DFT results

1. c-Si, S–vacancy pair (S_Si–V_Si), charge +1, spin 1/2, about Cs symmetry, nucleus: Si with 3 Si at 2.36 to 2.48 Å, 3.66 Å from the atom with the most spin, mean of 2 alike: DD-PBE0 on HSE06 geometries spin-up minus spin-down electron count in the atom's Voronoi cell 0.032 electrons
2. a-SiO₂ with a surface OH coverage of 4.1 per nm², reaction O-H* + Ru(EtCp)(dmpd) → O-Ru(EtCp)* + Hdmpd (Ru(EtCp)(dmpd) = (2,4-dimethylpentadienyl)(ethylcyclopentadienyl)ruthenium), 1.45 nm² cell: ωB97M-V//r2SCAN+rVV10 (remark: r2SCAN+rVV10 missed its lab check on barriers; an approximate top, which may be no true saddle; one patch of a glass that a learned potential made; the slab has a lower form) surface reaction barrier starting from the adsorbed state 0.87 eV, energy of the transition state with respect to the separated reactants -0.45 eV
3. gaseous Mo(PF3)⁺, sextet, cation of: (trifluorophosphine)molybdenum: ωB97X-D3(BJ) distance between the molybdenum and phosphorus atoms 2.513 Å
4. surface decomposition of WBr₂* to WBr* + Br* on the Si termination of tetragonal-phase WSi₂(112): harmonic transition-state theory on optB88-vdW//rev-vdW-DF2 (remark: the same calculation in rev-vdW-DF2 missed its lab check on barriers) 200 °C forward rate constant, log10(k/s⁻¹) 8.5, 300 °C forward rate constant, log10(k/s⁻¹) 9.2, 400 °C forward rate constant, log10(k/s⁻¹) 9.6, log10 kb (s⁻¹ per site, unit coverages) at 300 °C 6.2
5. decomposition of adsorbed Ru(acac)(CO) to adsorbed Ru(CO) and adsorbed acetylacetonate on the (0001) surface of ruthenium, acac: acetylacetonate: optB88-vdW//rev-vdW-DF2 (remark: the same calculation in rev-vdW-DF2 missed its lab check; DFT didn't follow the whole path) intrinsic activation energy of the surface step, from the adsorbed reactant 1.04 eV
6. Al₈Mo₃ [No. 12], 0.2 at.% excess Mo, cell with β = 101°: r2SCAN + transition-state theory with r2SCAN vibrations (remark: this method missed its lab check on diffusion in compounds; a lower path may exist) local Arrhenius slope −kB ∂ln D/∂(1/T) at 300 °C for net-transport, non-tracer D of whole formula units along a 2.88 eV, base-10 logarithm of the formula-unit diffusion coefficient for net, non-tracer transport parallel to a, in cm²/s, at 100 °C -41.6, base-10 logarithm of the formula-unit diffusion coefficient for net, non-tracer transport parallel to a, in cm²/s, at 300 °C -28.0, base-10 logarithm of the formula-unit diffusion coefficient for net, non-tracer transport parallel to a, in cm²/s, at 400 °C -24.2, frequency factor D0 for net diffusion of complete formula units along [100], not tracer diffusion 0.002 cm²/s, ΔV* for diffusion of whole formula units ∥ a (net transport, not tracer) 0.80 atomic volumes
7. a-Si₃N₄ slab terminated by NH₂ (4.3 nm⁻²) and NH (4.3 nm⁻²), MoO2Cl2 adsorbed on a full inhibitor layer of dichlorodimethylsilane (bound by SiMe2Cl2 + H* → SiC2H6Cl* + HCl; 2.6 per nm²), 1.16 nm² cell: rev-vdW-DF2//r2SCAN+rVV10 (remark: not checked against measurements; one patch of a glass that a learned potential made; the slab has a lower form) molecular adsorption energy (negative if bound) -0.55 eV
8. nitrogen substituting for oxygen in amorphous InGaZnO₄ with a low density of 5.53 g/cm³, mean over 3 sites with 2 In + 1 Ga + 1 Zn around the defect's anion, Fermi level at the conduction band minimum, against ½N2 and ½O2: DFT-HSE06 (remark: a learned potential made the glass; not checked against measurements, and a related check on crystals missed) ΔEf (charge -1) 3.67 eV
9. a (100) superlattice of rutile TiO2 and SiO2, 3 and 3 cation planes in turn, stress-free, space group P2/m, the ideal rutile cell's axes: r2SCAN+rVV10 (remark: not checked against measurements) unit-cell dimension a 4.447 Å, b 4.329 Å, cell parameter along the c axis 2.805 Å, volume per f.u. 27.00 Å3, largest departure of a unit-cell angle from 90° 0.2 degrees
10. an isolated pair of neutral Br and Ba atoms, lowest electronic state found, relative to the separate atoms: scalar-relativistic r2SCAN (remark: not checked against measurements) interatomic potential energy U(r) at r = 0.3 Å 11273.3 eV, interatomic potential energy U(r) at r = 0.35 Å 7677.7 eV, interatomic potential energy U(r) at r = 0.4 Å 5271.8 eV, interatomic potential energy U(r) at r = 0.45 Å 3735.0 eV, interatomic potential energy U(r) at r = 0.5 Å 2744.4 eV, interatomic potential energy U(r) at r = 0.6 Å 1589.6 eV
11. (110) face of molybdenum with one silicon atom incorporated substitutionally in its first atomic layer: rev-vdW-DF2 (remark: this method missed its lab check on pure metals) ΔE_sub (Si from Si(s), Mo to Mo(s)) -1.53 eV, ΔE_seg (this site minus the equivalent site at 4.4 Å depth) -1.08 eV
12. 4H-SiC, F interstitial, 4H polytype, charge +1, atom: Si with 1 F at 1.68 Å and 3 C at 1.83 to 1.85 Å, 1.7 Å from the defect: r2SCAN ΔSCF (remark: such values missed their lab check; the frozen core may make Si's shifts 10 to 20% too large) Si 2p binding energy shift with respect to the corresponding site in the pristine bulk 1.46 eV, Si 2p binding energy minus its site-averaged value in the defect-free lattice 1.44 eV, initial-state component of the silicon 2p XPS chemical shift, referenced to the same crystallographic site in the defect-free host 1.35 eV, final-state relaxation contribution to the Si 2p BE shift from the perfect-lattice value at the same site 0.11 eV